{"compound": "triclinic C14H15BrN2O", "space_group": "No. 2", "method": "r2SCAN+rVV10", "energy spacing of the two uppermost valence bands [eV]": 0.00}
{"compound": "Hg(OH)F", "space_group": "P212121", "method": "r²SCAN", "energy spacing of the two uppermost valence bands [eV]": 0.00}
{"compound": "monoclinic BaCaGeS4", "space_group": "No. 11", "method": "r2SCAN+rVV10", "energy spacing of the two uppermost valence bands [eV]": 0.18}
{"compound": "orthorhombic BaO9Ti4", "space_group": "No. 59", "method": "r²SCAN", "energy spacing of the two uppermost valence bands [eV]": 0.00}
{"compound": "rhombohedral HIN2Sr4", "space_group": "No. 166", "method": "r²SCAN", "energy spacing of the two uppermost valence bands [eV]": 0.00}
{"compound": "monoclinic AsBa6Bi2P", "space_group": "No. 14", "method": "r2SCAN+rVV10", "energy spacing of the two uppermost valence bands [eV]": 0.00}
{"compound": "monoclinic LiPS2Se", "space_group": "No. 12", "method": "r²SCAN", "energy spacing of the two uppermost valence bands [eV]": 0.34}
{"compound": "tetragonal ordered ZnSe0.2S0.8", "space_group": "No. 119", "method": "r²SCAN", "energy spacing of the two uppermost valence bands [eV]": 0.00}